Q: What does RPBE on r2SCAN geometries give for K on Zr's site in amorphous ZrB2 (mean over sites) (remark: not checked against measurements; a learned potential made the glass; sites were chosen for an easy hop of the host's atom)?
A: The impurity–vacancy binding energy with a neighboring V_Zr (positive values mean attraction) is 0.54 eV.